Calculated properties

Calculations on barium titanate (BaTiO3) (P4mm) (tetragonal perovskite, (010)[101] shear, other stresses relaxed) with r2SCAN (remark: in r2SCAN the structure is unstable, or nearly so, even before it's strained; the structure may change to another form before the highest stress) yield a relative volume change at 31.5% shear strain of 17.7 %, a relative volume change at 35% shear strain of 19.2 % and a relative volume change at 35.9% shear strain of 19.6 %. Calculations on the reaction H2O → OH* + H* (dissociative adsorption) on bare monoclinic HfO2(-111) (in-plane supercell area of 1.31 nm²) with HSE06-D3(BJ)//r2SCAN+rVV10 (remark: not checked against measurements) yield a pre-reaction adsorption energy (negative = energetically favorable) of -1.37 eV, an E(product) − E(separated reactants) of -1.35 eV and a ΔE_r (separated reactants → product) at the best site found of -1.54 eV. Calculations on an In atom (bonded to 5 O; 2.12 Å from the defect) at an O vacancy holding one H (charge +1; as H on metal; the missing O was bonded to 2 In and 2 Zn; nearest metals Zn at 1.8 Å, Zn at 2.0 Å, In at 2.1 Å, In at 3.0 Å and In at 3.7 Å) in amorphous In-Zn oxide (In:Zn = 2:1) with LAK on r2SCAN geometries (remark: such values missed their lab check, which had only other elements; a learned potential made the glass; includes a lasting rearrangement of the glass) yield a ¹¹⁵In quadrupolar coupling constant C_Q of -203 MHz. With r2SCAN, we obtain for an O vacancy with added H and F near the interface of HfO2/SiO2 on Si0.75Ge0.25(001) strained to Si (0.1 Å into the amorphous SiO2 from interface 1, the upper (001) face of Si0.75Ge0.25 against SiO2) (remark: one site in one model; shallow levels aren't counted) a stable charge state for E_F from E_V to E_C in Si0.75Ge0.25 of 0.00 e. With binary-encounter-Bethe (BEB) theory on G0W0 levels//ωB97X-D3(BJ), we obtain for gaseous Ru(C6H6)(C4H6) (name: (benzene)(butadiene)ruthenium) (remark: not checked against measurements) a total electron-impact ionization cross section at 8 eV of 0.449 Å², a total electron-impact ionization cross section at 10 eV of 2.15 Å², a total electron-impact ionization cross section at 12 eV of 4.26 Å², a total electron-impact ionization cross section at 15 eV of 8.27 Å², a total electron-impact ionization cross section at 20 eV of 15.3 Å² and a total electron-impact ionization cross section at 30 eV of 25.0 Å². Calculations on gaseous PdCp2 (name: bis(cyclopentadienyl)palladium) with B2GP-PLYP-D3(BJ)//ωB97X-D3(BJ) (remark: a ground state's spin is unsure) yield an E_el(S = 0) − E_el(S = 1) of -0.18 eV. Calculations on the C_{N}-Va_{N} complex in hexagonal boron nitride (at the measured lattice, charge +1, spin 1/2, about Cs symmetry, nucleus: C with 3 B at 1.51 to 1.54 Å, part of the defect and with the most spin) with r2SCAN on HSE06 geometries (remark: in a test radical the isotropic part was over 25% off the all-electron value) yield a ¹³C isotropic hyperfine parameter a_iso of 70.6 MHz and a b(¹³C) (where A∥ = a + 2b) of 53.1 MHz. With HSE06, we obtain for the C_{O}-C_{O} complex in sapphire (alumina) (most favourable atomic arrangement for each defect charge) (remark: not checked against measurements) a defect relaxation volume in charge state +1 at E_F = E_VBM of 10.0 Å^3 and a ΔV_rel (q = +1, E_F = E_C) of 18.2 Å^3. With HSE06 on r2SCAN geometries, we obtain for B on Ge's site at the 90° Shockley partial in Ge (Fd-3m) (Burgers vector 1/6⟨112⟩, line along ⟨110⟩, glide plane (111), core structure: glide set, with the single-period reconstruction, one defect per 16.1 Å of line) (remark: not checked against measurements; an electronic state is unsure) a most stable charge state at the dislocation core with the Fermi level at mid-gap of -1 e and a most stable charge state in the bulk with the Fermi level at mid-gap of -1 e. Calculations on an O vacancy with 2 N in place of 2 O beside it near the interface of amorphous Al2O3 on β-Ga2O3(-201) (1.1 Å into the amorphous Al2O3 from interface 1) with HSE06 (remark: one site in one model; the defect moves or rebonds away from this site; this method missed its lab check) yield an a_iso (14N, atom with the most spin, q = +1) of 51.8 MHz. Calculations on Ag on Al's site in AuAl2 (Fm-3m) (rich limits set by the pure elements or spontaneous vacancies, ignoring other compounds) with r2SCAN (remark: not checked against measurements) yield an Ag impurity formation energy in the Au-rich limit, referenced to bulk Ag of 0.46 eV and an Ag impurity formation energy in the Al-rich limit, referenced to bulk Ag of 1.18 eV. Calculations on the gas-phase dissociation Nb(O)H(OiPr)2 → NbH(OiPr)2 + O with PBE0-D3(BJ)//ωB97X-D3(BJ) (remark: not checked against measurements) yield an energy required to break the bond at T = 0 K of 7.43 eV. Calculations on the reaction of RuOF3I with HI to form RuOF2I2 and HF in the gas phase with PW6B95-D3(BJ)//ωB97X-D3(BJ) (remark: the same calculation in ωB97M-V missed its lab check on activation energies) yield an activation enthalpy at 298 K relative to the separated reactants on the singlet surface of 26.9 kJ mol⁻¹. With r2SCAN+rVV10, we obtain for hexafluoroacetylacetone (enol) adsorbed on Si(110), with one H on each top Si atom (coverage 0.80 per nm², reacted: C5H3O2F6 (with H from the surface, on Si)) (remark: not checked against measurements; other products may be lower) an E_ads for reactive adsorption from the gas phase (negative if exothermic) of -1.51 eV. With r2SCAN+rVV10, we obtain for SiH3(NMe2) adsorbed on bare ZrN(100) (coverage 0.73 per nm², intact) a surface deformation energy of 0.28 eV, a distortion energy of the adsorbate, E_dist,ads of 2.78 eV, an interaction energy between the distorted adsorbate and distorted surface of -5.29 eV and an E_ads,nl (nonlocal dispersion part of the adsorption energy) of -0.50 eV. With r2SCAN, we obtain for the P_{Te}-Va_{Te} complex in zincblende zinc telluride (most favourable atomic arrangement for each defect charge) (remark: not checked against measurements) a lowest principal value of the force dipole tensor at defect charge q = +1, Fermi level at the top of the valence band (positive when it dilates the crystal) of 1.2 eV, an intermediate principal value of the elastic dipole tensor (positive = expansive) for charge state +1, Fermi level at the VBM of 1.2 eV and a highest elastic dipole principal value for the defect with charge +1, Fermi level at the top of the valence band (expansion positive) of 2.4 eV.